DFT results

La6Al2O (Fm-3m, no. 225), +0.75% uniaxial strain along [110]; DFT-PBEsol; lowest optical phonon frequency at Γ (imaginary shown as negative) 15.37 cm^-1
MgCd3Hg2Te6 (P3m1, no. 156), +2.4% uniaxial strain along [1-100]; DFT-r2SCAN; lowest optical phonon frequency at Γ (imaginary shown as negative) 16.15 cm^-1
Hf2GaSb3 (P-4m2, no. 115), at 3 GPa; DFT-r2SCAN; lowest optical phonon frequency at Γ (imaginary shown as negative) 80.27 cm^-1
ScPdGa5 (P4/mmm, no. 123); DFT-PBEsol; lowest optical phonon frequency at Γ (imaginary shown as negative) 89.01 cm^-1; phonon-induced electrical resistivity parallel to the basal plane at 300 K 13.10 μΩ-cm; e-ph resistivity at 300 K (I ∥ c) 31.89 μΩ-cm; electron-phonon interaction constant lambda 0.487; electron mean free path at 300 K 7.626 nm
SrCdAsI (R-3m, no. 166), -2% biaxial strain in the (0001) plane; PET-OMat-S+D3(BJ) (machine-learned potential); lowest optical phonon frequency at Γ (imaginary shown as negative) 28.51 cm^-1
Zr6GaSi (P-6m2); PET-OMat-S (machine-learned potential); lowest optical phonon frequency at Γ (imaginary shown as negative) 65.72 cm^-1
V2CuS4 (Imm2, no. 44), at 10 GPa; DFT-r2SCAN; lowest optical phonon frequency at Γ (imaginary shown as negative) -53.58 cm^-1
K2PtS2 (Cmc21, no. 36), at 2 GPa; DFT-r2SCAN; lowest optical phonon frequency at Γ (imaginary shown as negative) 23.17 cm^-1; direction-averaged optical dielectric constant 4.940; n_avg (long-wavelength limit, mean over directions) 2.223